Simulation summary

Compound, Symmetry, Theory, Remark, Result
BaSbP2O8, "P-3, No. 147", DFT (r2SCAN), -, atomic volume 14 A^3/atom
ZnCoSb, "Pnma, No. 62", DFT (r2SCAN), -, net magnetization 0.0 μB/atom
MnCaBaS3, "Cmcm, No. 63", r2SCAN+rVV10, elastically unstable, stiffness matrix element C44 -3.1 GPa; stiffness matrix element C55 33.6 GPa; stiffness matrix element C66 39.2 GPa
CaSrSb, "I4/mmm, No. 139", r2SCAN+rVV10, -, electron density-of-states effective mass 1.2 m₀; conduction-band effective DOS at 300 K 3.3e+19 per cm³; CB1–CB2 separation 0.00 eV; hole effective mass mp* 2.1 m₀; valence band DOS mass 5.8 m₀; effective DOS Nv (T = 300 K) 3.5e+20 per cm³